Calculated properties

When a Zn atom (with a share of the trapped electrons; neighbours O at 1.92, 1.93 and 2.37 Å; nearest metal Ga at 2.41 Å; 1.9 Å from the defect) at an O vacancy (charge 0; the missing O was bonded to 2 Ga and 1 Zn; nearest metals Ga at 1.7 Å, Ga at 1.8 Å, Zn at 1.9 Å, Zn at 2.9 Å and Zn at 3.6 Å) in amorphous InGaZnO4 of low density (5.24 g/cm³) is calculated with HSE06 on r2SCAN geometries (remark: such values missed their lab check; a learned potential made the glass), the ⁶⁷Zn C_Q is 34.8 MHz and the η (EFG) is 0.20.
When the point defect Re_Si in alpha-quartz SiO2 (net spin 1 μB at charge 0 and 2 μB at charge -1, in a metastable form at charge -1) is calculated with HISS (remark: from an extrapolated curve; such barriers missed their lab check, and real ones can be far lower), the classical electron-capture energy barrier from the crossing of the configuration-coordinate curves, initial charge 0 is 0.14 eV.
We ran B2GP-PLYP-D3(BJ)//ωB97X-D3(BJ) on the gas-phase dissociative ionization e⁻ + Ru(C2H4)(CO)3 → Ru(CO)3⁺ + C2H4 + 2 e⁻ (remark: not checked against measurements) and found that its thermodynamic threshold (T = 0 K) is 9.40 eV.
We ran hybrid DFT (HSE06) on As on Hf's site in monoclinic HfO2 in P21/c (charge -2, spin 1/2, about C1 symmetry, nucleus: O with 3 Hf at 2.04 to 2.14 Å, 3.31 Å from the atom with the most spin) (remark: this charge is never the stable one) and found that its isotropic ¹⁷O HFCC is -13.2 MHz, its electron–nuclear dipolar coupling constant T for ¹⁷O (A∥ = A_iso + 2T) is -2.99 MHz, its eQV_zz/h at the ¹⁷O nucleus is 0.93 MHz, its quadrupole asymmetry parameter is 0.81, its integrated spin magnetization in the atom's Voronoi volume is 0.036 electrons and its site-projected net spin of s character (PAW sphere) is 0.002 electrons.
We ran r2SCAN+rVV10 on trisilylamine adsorbed on bare NiSi(010), in the setting Pnma, whose b is the shortest axis (coverage 0.89 per nm², intact) (remark: partly dissociated, with a bond stretched by over 18%; the thin slab distorts; the surface is metastable, as it has a lower form; at best metastable, as a reacted form is lower in r2SCAN+rVV10) and found that its net charge of the adsorbed species by Bader partitioning is -0.40 e and its Φ(with adsorbate) − Φ(without adsorbate) is -0.63 eV.
We ran DFT (r2SCAN) on a suspended (100)-oriented film, 2.96 nm in thickness, of cubic TiN in Fm-3m, cubic (14 atomic layers) (remark: this method missed its lab check on elements' work functions) and found that its work function is 2.79 eV.
When CH3 adsorbed on bare Mo(110) (coverage 0.89 per nm², intact) is calculated with RPBE (remark: the same calculation in r2SCAN+rVV10 missed its lab check), the E_slab+ads − E_slab − E_ads,free is -2.07 eV.
We ran rev-vdW-DF2 on CH2 adsorbed on Al-terminated γ-TiAl(110) (remark: this method missed its lab check) and found that its energy of formation from CH4(g) and H2(g) is 0.49 eV.